{"formula": "ZnO", "case": "vacancy–S complex (VZn–SO), charge -1, spin 1/2, about Cs symmetry, nucleus: Zn with 3 O at 1.95 to 1.96 Å and 1 S at 2.30 Å, 2.3 Å from the atom with the most spin, mean of 2 alike", "xc": "r2SCAN on HSE06 geometries", "remark": "this charge is never the stable one; the isotropic part lacks core polarization", "isotropic hyperfine coupling constant of ⁶⁷Zn [MHz]": -9.78, "b(⁶⁷Zn) (hyperfine convention A∥ = a + 2b) [MHz]": 2.05}
{"formula": "amorphous InGaZnO4 (a-InGaZnO4)", "case": "Zn atom (bonded to 4 O; 2.30 Å from the defect) at an O vacancy with one H 4.1 Å away (charge -1; as H on metal; the missing O was bonded to 2 Ga and 1 Zn; the metals nearest to the vacant site are In at 2.0 Å, In at 2.1 Å, In at 2.4 Å, Ga at 2.8 Å and Ga at 3.5 Å)", "xc": "r2SCAN meta-GGA", "remark": "such values missed their lab check; a learned potential made the glass; it may ionize in a larger cell; metals trap two of the electrons, and in HSE06 such forms are almost never as stable as charge +1", "nuclear quadrupole coupling constant C_Q of ⁶⁷Zn [MHz]": 17.3, "ηQ": 0.72}
{"formula": "polar orthorhombic (Pca21) ZrO2 with Ge on 3.12% of the cation sites and Ce on 3.12% of the cation sites", "case": "stress-free, one quasi-random Zr30GeCeO64 cell", "xc": "GGA-PBEsol", "remark": "not checked against measurements", "mean electronic dielectric constant": 5.57}
{"formula": "amorphous InZnO_x (In/Zn = 1/5)", "case": "Zn atom (with a share of the trapped electrons; neighbours O at 2.01, 2.07 and 2.09 Å; nearest metal Zn at 2.61 Å; 1.6 Å from the defect) at an O vacancy (charge 0; the missing O was bonded to 4 Zn; nearest metals Zn at 1.6 Å, Zn at 1.7 Å, Zn at 1.8 Å, Zn at 2.0 Å and Zn at 3.4 Å)", "xc": "r2SCAN meta-GGA", "remark": "not checked against measurements; a learned potential made the glass; with the core hole its sign may differ", "initial-state Zn 1s core-level binding energy shift relative to the Zn average in the defect-free film [eV]": 0.85, "Zn 1s binding energy shift without final-state effects, relative to the same atom in the absence of the defect [eV]": 0.96}
{"formula": "amorphous In-Ga oxide (In:Ga = 2:1)", "case": "In atom (bonded to 5 O; 3.99 Å from the defect) at interstitial H (charge +1; as a hydroxyl; nearest metals In at 2.3 Å, Ga at 2.4 Å, Ga at 2.7 Å, In at 3.0 Å and In at 3.2 Å)", "xc": "r2SCAN meta-GGA", "remark": "such values missed their lab check, which had only other elements; a learned potential made the glass", "¹¹⁵In nuclear quadrupole coupling constant (C_Q) [MHz]": -272, "ηQ": 0.59}
{"formula": "vacancy-compensated Tb-doped Pca2₁ Hf0.5Zr0.5O2, Tb on 18.8% of cation sites and vacancies on 4.69% of O sites", "case": "zero pressure, one Hf13Zr13Tb6O61 SQS", "xc": "GGA-PBEsol", "remark": "not checked against measurements; the polar phase is strongly distorted; a more distorted form of the stress-free polar phase is lower", "lattice parameter a [Å]": 5.237, "lattice parameter b [Å]": 5.127, "lattice constant c [Å]": 5.136}
{"formula": "reaction Ru(chd)(CO)3* → Ru(chd)(CO)2* + CO* on Ru(10-15) precovered with 5.9 O per nm²", "case": "1.69 nm² cell, chd: 1,3-cyclohexadiene", "xc": "harmonic transition-state theory on RPBE//rev-vdW-DF2", "remark": "a ligand is bound by another atom than usual; the layer rearranges into a higher form than its reference, and a lower one may exist; an adsorbed state may be short-lived; the search may have missed a lower arrangement of the layer; may be too fast, as any rise to the separated fragments isn't counted; the reactant is unbound in this method, so this means little", "log10 of the rate constant of the forward reaction in s⁻¹ at 200 °C": 12.9, "log10 of the rate constant of the forward reaction in s⁻¹ at 300 °C": 12.9, "log10 of the rate constant of the forward reaction in s⁻¹ at 400 °C": 12.9}
{"formula": "the gas-phase dissociation NbF4(NHtBu)⁺ → NbF4⁺ + NHtBu", "xc": "ωB97M-V//ωB97X-D3(BJ)", "remark": "not checked against measurements; the ion is at best metastable", "0 K dissociation energy [eV]": 2.52}